[HISS] Y₄Co₄Ga in No. 12, (010) surface plane, 4.0 Å film (remark: doubtful): DOS near EF (about ±0.2 eV) = 0.670 states/eV per atom
[BEEF-vdW] Cu₄MnTe₄ in No. 121, (001) surface plane, 11.8 Å film: DOS near EF (about ±0.2 eV) = 0.465 states/eV per atom, spin polarisation in the vicinity of the Fermi level = 41.99 %, highest spin moment of any atom = 3.569 μB